trigonal TaSn4S6Se4 in P3m1, Sb dopant on a Sn site (SbSn) (site 2 of 4), 1 in 12 by rev-vdW-DF2 (remark: doubtful: it includes the strain energy of another functional's geometry) → substitution energy 0.88 eV
CoSn2 in I4/mcm, Nb substituting for Sn, 1 in 16 by LDA (remark: doubtful: it includes the strain energy of another functional's geometry) → substitution energy 0.20 eV
tetragonal Hf3Ge2 in P4/mbm, Cr dopant on a Ge site (CrGe), 1 in 12 by r2SCAN+rVV10 (remark: doubtful: it includes the strain energy of another functional's geometry) → substitution energy 3.18 eV
BeCd4Te5 in I-4, Se substituting for Te (next to 4 Cd), 1 in 20 by r²SCAN → substitution energy -0.39 eV
tetragonal Sc4Ge2O in I4/mmm, Sb dopant on a Ge site (SbGe), 1 in 10 by PET-MAD-S 1.6 (machine-learned potential) → substitution energy -0.11 eV
corundum-type Ti2O3, Sc dopant on a Ti site (ScTi), 1 in 16 by r²SCAN → substitution energy -1.30 eV
chalcopyrite MgSnSb2, Cu dopant on a Mg site (CuMg), 1 in 10 by r²SCAN → substitution energy 1.44 eV
monoclinic NiB in C2/c, Al dopant on a B site (AlB), 1 in 16 by MACE-MPA-0 (machine-learned potential) → substitution energy 1.44 eV
zinc-blende CdSe in F-43m, Ti substituting for Cd, 1 in 16 by GAM (remark: doubtful: it includes the strain energy of another functional's geometry) → substitution energy 0.69 eV
tetragonal Pt5ZnAs in P4/mmm, P dopant on an As site (PAs), 1 in 4 by optB88-vdW (remark: doubtful: it includes the strain energy of another functional's geometry) → substitution energy -0.58 eV
delafossite CuAlO2 in R-3m, Sc dopant on a Cu site (ScCu), 1 in 16 by GGA-PBEsol → substitution energy -0.89 eV
orthorhombic K2PdF3Cl in Amm2, Cu dopant on a Pd site (CuPd), 1 in 4 by PET-OMat-S+D3(BJ) (machine-learned potential) → substitution energy -0.44 eV